Calculated properties

Within HSEsol, W2Se3Te in P3m1 is found to have a calculated max. energy gap near EF of 1.162 eV and a calculated HOMO-LUMO energy gap ΔEHL of 1.162 eV.